a-SiO₂ (4.1 OH/nm²), reaction O-[C5H13O2Si]* + MoCl5 → O-MoCl4* + [C5H13O2Si]Cl at a full inhibitor layer of trimethoxy(propyl)silane (bound by Si(nPr)(OMe)3 + H* → SiC5H13O2* + CH4O; 2.8 per nm²), less one molecule per cell,, 1.45 nm² of surface per supercell; optB88-vdW//r2SCAN+rVV10 (remark: not checked against measurements; one patch of a glass that a learned potential made; the slab has a lower form); apparent activation energy relative to the separated reactants: 1.05 eV; activation barrier from the adsorbed state: 2.39 eV; reaction energy from the separated reactants to the adsorbed products: -0.50 eV; E(separated products) − E(separated reactants): 0.35 eV
bare TiSi₂ (C54) (001), reaction MoCp2H2 → MoH(C5H5)2* + H* (MoCp2H2 = bis(cyclopentadienyl)dihydridomolybdenum), 1.57 nm² of surface per supercell; RPBE//r2SCAN+rVV10 (remark: r2SCAN+rVV10 missed its lab check on barriers; a higher saddle may lie on the way; the slab has a lower form); apparent activation energy relative to the separated reactants: -0.10 eV
silicon (100)-(2×1) with a single chlorine on each dimer atom, etch step (*Ge)SiCl3 + Cl(g) → *Ge• + SiCl4(g) (Cl• breaking the last Si-Ge back bond, from the Si side; once the site has reacted with 2 Cl2; Ge in place of two of the site's Si neighbours), periodic surface cell, 1.18 nm² in area; RPBE//r2SCAN+rVV10 (remark: r2SCAN+rVV10 missed its lab check on barriers; includes the strain of a crowded layer; semilocal DFT tends to lower or remove radicals' barriers; without the halogen atom's spin-orbit coupling); ETS relative to the separated reactants: 0.24 eV
clean Cu(111), reaction Ru(EtCp)2 → Ru(EtCp)* + EtCp* (Ru(EtCp)2 = bis(ethylcyclopentadienyl)ruthenium) at a full inhibitor layer of pyridine (bound by pyridine → C5H4N* + ½ H2; 4.7 per nm²), 1.48 nm² of surface per supercell; rev-vdW-DF2//r2SCAN+rVV10 (remark: not checked against measurements; a surface atom is drawn up, over an unknown barrier; from a constrained structure, not a true saddle); apparent activation energy relative to the separated reactants: 3.61 eV; activation barrier from the adsorbed state: 4.15 eV; inhibitor-induced shift in transition-state energy (inhibited minus uninhibited surface, each at its best site): 3.51 eV
clean Mo(110), reaction Mo(NMe2)4 → Mo(NMe2)3* + NMe2* (Mo(NMe2)4 = tetrakis(dimethylamido)molybdenum) at a full inhibitor layer of aniline (bound by aniline → C6H6N* + ½ H2; 2.6 per nm²), less one molecule per cell,, 1.54 nm² of surface per supercell; optB88-vdW//r2SCAN+rVV10 (remark: not checked against measurements; an unconfirmed saddle); apparent activation energy relative to the separated reactants: 0.23 eV; inhibitor-induced shift in transition-state energy (inhibited minus uninhibited surface, each at its best site): 4.07 eV
amorphous SiCN:H dielectric whose H atomic fraction is 39% (represented by Si₃₆N₂₂C₂₈H₅₄), reaction Si-CH3 + H2O → Si-OH + CH4 of one molecule with one Si-CH3 bond, one typical scissile bond (1.87 Å), attack at Si bearing 1 H and 3 C, leaving-group C attached to 3 H and 1 Si at 105°, 113° and 114° to the scissile bond; r2SCAN+rVV10 (remark: barely checked against measurements; the glass is a bond-switching model; probably about 0.2 eV too low, to judge by coupled cluster on molecules); relative TS energy ΔETS (w.r.t. the gas-phase reactant and guest-free glass): 1.95 eV; E_act with respect to the molecule's most favorable state next to the bond: 2.41 eV
bare TiN(100) surface, reaction [C4H9S]* + MoO2Br2 → Br* + [C4H9S]MoO2Br at a full inhibitor layer of butanethiol (bound by BuSH → C4H9S* + ½ H2; 5.6 per nm²), 1.78 nm² of surface per supercell; r2SCAN+rVV10 (remark: not checked against measurements; from a constrained structure, not a true saddle; the reference layer relaxed to a lower form; the top may be a constrained point on the way into the layer); apparent activation energy relative to the separated reactants: 1.49 eV
clean InN(0001)-(2×2) with In adatoms, reaction SiH4(g) → SiH3* + H* (dissociative adsorption; SiH3 goes to the In adatom and H to the In rest atom) at an adatom and the nearest rest atom (bare In and bare In), slab model with a 1.30 nm² lateral cell; rev-vdW-DF2//r2SCAN+rVV10 (remark: r2SCAN+rVV10 missed its lab check on barriers; its electronic state is in doubt; other bonds change too); TS energy vs. separated reactants: -0.05 eV